Simulation summary

| Crystal | Symmetry | Theory | Result |
|---|---|---|---|
| MgWF6 | R-3 | r2SCAN+U | sizes of spin moments (with spin-orbit coupling, W) 0.93 μB; net spin moment (with spin-orbit coupling) 1.93 μB per formula unit |
| rhombohedral Cs3Ac3PuO8 | R-3m, No. 166 | r2SCAN+U | sizes of spin moments (with spin-orbit coupling, Pu) 3.42 μB; net spin moment (with spin-orbit coupling) 3.85 μB per formula unit |
| rhombohedral NpPuO4 | R-3m, No. 166 | r2SCAN+U | sizes of spin moments (with spin-orbit coupling, Np) 2.52 μB; sizes of spin moments (with spin-orbit coupling, Pu) 3.53 μB; net spin moment (with spin-orbit coupling) 6.72 μB per formula unit |
| tetragonal CaPbCu2F8 | I-4, No. 82 | r2SCAN+U | sizes of spin moments (with spin-orbit coupling, Cu) 0.79 μB |
| monoclinic InGa2UCl8 | P2/m, No. 10 | r2SCAN+rVV10 | sizes of spin moments (with spin-orbit coupling, U) 1.02 μB |
| Ca2CoPoO6 | P21/c | r2SCAN+U | sizes of spin moments (with spin-orbit coupling, Co) 2.58 μB |
| triclinic Ni3Pd2Pt6 | P-1, No. 2 | r²SCAN | sizes of spin moments (with spin-orbit coupling, Ni) 1.09 μB; sizes of spin moments (with spin-orbit coupling, Pd) 0.27 μB; sizes of spin moments (with spin-orbit coupling, Pt) 0.31 μB; net spin moment (with spin-orbit coupling) 5.38 μB per formula unit |
| orthorhombic Ti5TaNb6 | Cmmm, No. 65 | r²SCAN | sizes of spin moments (with spin-orbit coupling, Ti) 0.89 μB; sizes of spin moments (with spin-orbit coupling, Ta) 0.23 μB |
| orthorhombic V6W5Cr | Immm, No. 71 | r²SCAN | sizes of spin moments (with spin-orbit coupling, Cr) 1.86 μB |
| triclinic HgUI6 | P-1, No. 2 | r2SCAN+rVV10 | sizes of spin moments (with spin-orbit coupling, U) 1.95 μB; net spin moment (with spin-orbit coupling) 1.93 μB per formula unit |
| NaCa3OsO6 | R-3c | r²SCAN | sizes of spin moments (with spin-orbit coupling, Os) 1.29 μB |
| trigonal MnGeTeO6 | P-31c, No. 163 | r2SCAN+U | sizes of spin moments (with spin-orbit coupling, Mn) 4.35 μB |